formula  space group  functional  remark  result
Ba2PdHfO6  #225  r2SCAN + spin-orbit coupling  The undoped crystal's own electrons and holes change the coefficient by 10 μV/K or more up to 10¹⁸ per cm³ at 900 K, and the second set's often at heavier doping and lower temperature too. Those values hang on the gap, and on giving electrons and holes the same relaxation time. r2SCAN usually makes a gap too narrow. HSE06 gives these bands a gap of 2.85 eV  n_i(900 K) 1.2e+17 cm^-3
half-Heusler ZrNiSn  F-43m  HSE06 + spin-orbit coupling  -  n_i(300 K) 7.4e+14 cm^-3; n_i(600 K) 5.8e+17 cm^-3; n_i(900 K) 6.9e+18 cm^-3
Ti2TeSe6  C2/m  r2SCAN + spin-orbit coupling  The undoped crystal's own electrons and holes change the coefficient by 10 μV/K or more up to 10¹⁹ per cm³ at 300 K, up to 10²⁰ at 600 K and up to 10²⁰ at 900 K, and the second set's often at heavier doping and lower temperature too. Those values hang on the gap, and on giving electrons and holes the same relaxation time. r2SCAN usually makes a gap too narrow. HSE06 gives these bands a gap of 0.38 eV  n_i(300 K) 8e+18 cm^-3; n_i(600 K) 4.3e+19 cm^-3; n_i(900 K) 1.2e+20 cm^-3
PbSe3  P21/m  HSE06 + spin-orbit coupling  -  n_i(300 K) 8.3e+15 cm^-3; n_i(600 K) 1.3e+18 cm^-3; n_i(900 K) 1.1e+19 cm^-3
In4SeS5  Pmmn  r2SCAN + spin-orbit coupling  The undoped crystal's own electrons and holes change the coefficient by 10 μV/K or more up to 10¹⁹ per cm³ at 900 K, and the second set's often at heavier doping and lower temperature too. Those values hang on the gap, and on giving electrons and holes the same relaxation time. r2SCAN usually makes a gap too narrow. HSE06 gives these bands a gap of 1.27 eV  n_i(600 K) 1.2e+16 cm^-3; n_i(900 K) 3.5e+17 cm^-3
Cu2ZnSiTe3S  #8  r2SCAN + spin-orbit coupling  The undoped crystal's own electrons and holes change the coefficient by 10 μV/K or more up to 10¹⁸ per cm³ at 600 K and up to 10¹⁹ at 900 K, and the second set's often at heavier doping and lower temperature too. Those values, of which some even have their sign reversed, hang on the gap, and on giving electrons and holes the same relaxation time. r2SCAN usually makes a gap too narrow. HSE06 gives these bands a gap of 1.02 eV  n_i(300 K) 4.3e+14 cm^-3; n_i(600 K) 1.8e+17 cm^-3; n_i(900 K) 2.1e+18 cm^-3
CuAuSe4  #11  HSE06 + spin-orbit coupling  -  n_i(300 K) 5.5e+14 cm^-3; n_i(600 K) 2.2e+17 cm^-3; n_i(900 K) 2.3e+18 cm^-3
Y2CuInS4  #63  r2SCAN + spin-orbit coupling  The undoped crystal's own electrons and holes change the coefficient by 10 μV/K or more up to 10¹⁸ per cm³ at 900 K, and the second set's often at heavier doping and lower temperature too. Those values hang on the gap, and on giving electrons and holes the same relaxation time. r2SCAN usually makes a gap too narrow. HSE06 gives these bands a gap of 1.35 eV  n_i(600 K) 1.9e+16 cm^-3; n_i(900 K) 6.1e+17 cm^-3
Sc2Rh5GaB2  #127  HSE06 + spin-orbit coupling  -  n_i(300 K) 1.1e+21 cm^-3; n_i(600 K) 1.2e+21 cm^-3; n_i(900 K) 1.3e+21 cm^-3
Zn3In2S6  #156  r2SCAN + spin-orbit coupling  The undoped crystal's own electrons and holes change the coefficient by 10 μV/K or more up to 10¹⁹ per cm³ at 600 K and up to 10¹⁹ at 900 K, and the second set's often at heavier doping and lower temperature too. Those values, of which some even have their sign reversed, hang on the gap, and on giving electrons and holes the same relaxation time. r2SCAN usually makes a gap too narrow. HSE06 gives these bands a gap of 0.74 eV  n_i(300 K) 1.9e+16 cm^-3; n_i(600 K) 1.2e+18 cm^-3; n_i(900 K) 6.6e+18 cm^-3
YCuPb  #186  r2SCAN + spin-orbit coupling  The undoped crystal's own electrons and holes change the coefficient by 10 μV/K or more up to 10²⁰ per cm³ at 300 K, up to 10²⁰ at 600 K and up to 10²¹ at 900 K, and the second set's often at heavier doping and lower temperature too. Those values, of which some even have their sign reversed, hang on the overlap, and on giving electrons and holes the same relaxation time. r2SCAN can close a real gap. HSE06 gives these bands no gap  n_i(300 K) 3.8e+20 cm^-3; n_i(600 K) 4.1e+20 cm^-3; n_i(900 K) 4.7e+20 cm^-3
FeZrTe  #216  HSE06 + spin-orbit coupling  -  n_i(900 K) 1.2e+16 cm^-3
Cd5ZnO6  #12  HSE06 + spin-orbit coupling  -  n_i(600 K) 3.7e+15 cm^-3; n_i(900 K) 1.9e+17 cm^-3
BiCuO2  #11  r2SCAN + spin-orbit coupling  The undoped crystal's own electrons and holes change the coefficient by 10 μV/K or more up to 10¹⁹ per cm³ at 900 K, and the second set's often at heavier doping and lower temperature too. Those values, of which some even have their sign reversed, hang on the gap, and on giving electrons and holes the same relaxation time. r2SCAN usually makes a gap too narrow. HSE06 gives these bands a gap of 1.75 eV  n_i(600 K) 1.4e+16 cm^-3; n_i(900 K) 6.1e+17 cm^-3
CuNbF6  #225  HSE06 + spin-orbit coupling  The electrons are so heavy that they may hop rather than move in bands, which the calculation assumes  n_i(900 K) 5.4e+16 cm^-3
Zr2Pt2InSb  #122  r2SCAN + spin-orbit coupling  The undoped crystal's own electrons and holes change the coefficient by 10 μV/K or more up to 10¹⁹ per cm³ at 900 K, and the second set's often at heavier doping and lower temperature too. Those values hang on the gap, and on giving electrons and holes the same relaxation time. HSE06 gives these bands a gap of 1.16 eV  n_i(600 K) 1.7e+16 cm^-3; n_i(900 K) 7.8e+17 cm^-3
BiAs3S6  #11  r2SCAN + spin-orbit coupling  The undoped crystal's own electrons and holes change the coefficient by 10 μV/K or more up to 10¹⁹ per cm³ at 900 K, and the second set's often at heavier doping and lower temperature too. Those values hang on the gap, and on giving electrons and holes the same relaxation time. r2SCAN usually makes a gap too narrow. HSE06 gives these bands a gap of 1.26 eV  n_i(600 K) 2.6e+16 cm^-3; n_i(900 K) 8.9e+17 cm^-3
BaBi2O6  #70  r2SCAN + spin-orbit coupling  -  n_i(900 K) 7e+15 cm^-3
BaCu2P4  Fddd  r2SCAN + spin-orbit coupling  The undoped crystal's own electrons and holes change the coefficient by 10 μV/K or more up to 10²¹ per cm³ at 300 K, up to 10²¹ at 600 K and up to 10²¹ at 900 K, and the second set's often at heavier doping and lower temperature too. Those values, of which some even have their sign reversed, hang on the overlap, and on giving electrons and holes the same relaxation time. r2SCAN can close a real gap. HSE06 gives these bands no gap  n_i(300 K) 3.4e+20 cm^-3; n_i(600 K) 4e+20 cm^-3; n_i(900 K) 4.8e+20 cm^-3
CuInTeS  #24  r2SCAN + spin-orbit coupling  The undoped crystal's own electrons and holes change the coefficient by 10 μV/K or more up to 10¹⁸ per cm³ at 300 K, up to 10¹⁹ at 600 K and up to 10²⁰ at 900 K, and the second set's often at heavier doping and lower temperature too. Those values, of which some even have their sign reversed, hang on the gap, and on giving electrons and holes the same relaxation time. r2SCAN usually makes a gap too narrow. HSE06 gives these bands a gap of 0.71 eV  n_i(300 K) 9.1e+16 cm^-3; n_i(600 K) 1.7e+18 cm^-3; n_i(900 K) 6.9e+18 cm^-3
delafossite copper tantalum nitride  #166  HSE06 + spin-orbit coupling  -  n_i(900 K) 1.5e+16 cm^-3
Li2BaMg2Ge2  R-3m  r2SCAN + spin-orbit coupling  The undoped crystal's own electrons and holes change the coefficient by 10 μV/K or more up to 10²⁰ per cm³ at 300 K, up to 10²⁰ at 600 K and up to 10²⁰ at 900 K, and the second set's often at heavier doping and lower temperature too. Those values, of which some even have their sign reversed, hang on the overlap, and on giving electrons and holes the same relaxation time. r2SCAN can close a real gap. HSE06 gives these bands no gap  n_i(300 K) 6.8e+19 cm^-3; n_i(600 K) 1e+20 cm^-3; n_i(900 K) 1.6e+20 cm^-3
ZrRhP  #62  r2SCAN + spin-orbit coupling  The undoped crystal's own electrons and holes change the coefficient by 10 μV/K or more up to 10²¹ per cm³ at 300 K, up to 10²¹ at 600 K and up to 10²¹ at 900 K, and the second set's often at heavier doping and lower temperature too. Those values, of which some even have their sign reversed, hang on the overlap, and on giving electrons and holes the same relaxation time. r2SCAN can close a real gap. HSE06 gives these bands no gap  n_i(300 K) 9.9e+19 cm^-3; n_i(600 K) 2.1e+20 cm^-3; n_i(900 K) 3.7e+20 cm^-3
LaMgAuP2  P3m1  HSE06 + spin-orbit coupling  -  n_i(600 K) 2.6e+16 cm^-3; n_i(900 K) 7e+17 cm^-3